DFT results

monoclinic O2Zr (P21/c), La_Zr–H_i, energetically preferred configuration in each charge state by DD-r2SCAN (remark: not checked against measurements) => defect relaxation volume in charge state -2 at E_F = E_VBM 16.4 Å3, relaxation volume (charge state -2, electron reservoir at the CBM) 15.8 Å3, strain derivative of the defect formation energy, dE_f/dε, for biaxial tension in the (001) plane, q = -2, E_F at the VBM -243 meV/%, strain sensitivity of the charged-state formation energy at the VBM, q = -2, uniaxial tensile stress along [100], signed per unit tensile strain -127 meV/%
monoclinic HfO2 (P21/c), S_O–Zr_Hf, energetically preferred configuration in each charge state by r²SCAN (remark: not checked against measurements) => defect relaxation volume in charge state -1 at E_F = E_VBM 7.4 Å3, relaxation volume (charge state -1, electron reservoir at the CBM) 6.5 Å3